Ba2Rh2Zn (R-3m) | MACE-MPA-0 (machine-learned potential) (remark: without LO-TO splitting) | highest zone-center phonon: 204 cm⁻¹
Sc2IrInO8 (Cmmm), neutral O vacancy (next to 1 In, 1 Ir and 1 Sc), 24-atom cell, from the pure elements | r2SCAN meta-GGA | formation energy: 1.87 eV